First-principles data

With LDA on r2SCAN+rVV10 geometries, we obtain for Si substituting for Hf at the 180° domain wall on (010) in ferroelectric orthorhombic (Pca2_1) Hf<sub>0.5</sub>Zr<sub>0.5</sub>O<sub>2</sub> (with the tetragonal pattern reversed and the polar layers in register, which is locally Pbca, cations ordered in planes that alternate along c, at +1% biaxial strain across the polar axis, charge 0, defect at (0, 0, 0) of the non-polar parent's cell, one defect per 53 Å² of wall) (remark: not checked against measurements) a trapping energy of the defect at the domain wall, positive if attractive of -0.027 eV and an absolute energy difference between the two domains of 0.002 eV.
Calculations on the reaction Mo(C6H6)2* → Mo(C6H6)* + C6H6* on Mo(110) with RPBE//rev-vdW-DF2 (remark: the path may rise further; only an estimate, as no saddle converged) yield a transition-state energy relative to the gas-phase reactant of -0.08 eV.
Calculations on a surface Ta atom (bonded to 5 N, and to C of the adsorbate; 0.5 Å below the adsorbate-free surface's top heavy atom; one of 4 alike) beside intact adsorbed MgCp2 on clean (100) facet of the cubic polymorph of TaN (distorted structure) (coverage 0.65 per nm²) with RPBE ΔSCF on r2SCAN+rVV10 geometries (remark: its lab check passed, but had no case like this; the thin slab distorts; the surface is metastable, as it has a lower form; partly dissociated, with a bond stretched by over 18%; the slab is probably too thin, so it may be 0.4 eV off) yield a Ta 4f7/2 core-level shift with respect to the substrate line of -0.33 eV.
With r2SCAN+rVV10, we obtain for the reaction O-H* + O-AlMe2* → (O)2AlMe* + CH4 (later ligand exchange; following O-H* + AlMe3 → O-AlMe2* + CH4; the grafted Al is bonded to one O and one OH of the surface) on α-cristobalite SiO<sub>2</sub>(101) surface with 4.9 single silanol groups/nm² (1.63 nm² cell) (remark: this method missed its lab check on barriers) an activation energy of 0.58 eV and a transition-state energy relative to the adsorbed products of 1.48 eV.